Calculated properties

Within DFT-r2SCAN, K3BiF6 in R3 is found to have a ⟨ε<sub>∞</sub>⟩ of 2.111, a directionally averaged long-wavelength refractive index of 1.453 and a refractive index difference n<sub>e</sub> − n<sub>o</sub> of -0.017.

pseudowollastonite-type strontium metasilicate ((001) plane strained biaxially by +1.2%) was studied in r²SCAN+D3(BJ), where its ⟨ε<sub>∞</sub>⟩ equals 2.619 and its directionally averaged long-wavelength refractive index equals 1.618. Experiment gives unstrained SrSiO3 (C2/c) a refractive index of 1.637 (at 589 nm, greatest principal value).